Simulation summary

When an isolated Ge solute atom in MoNZr in No. 129 is calculated with DFT (r2SCAN), the heat of solution of Ge is 1.08 eV, the heat of solution of Ge at saturation is 1.70 eV and the change of volume by one atom of Ge is -1.1 Å³.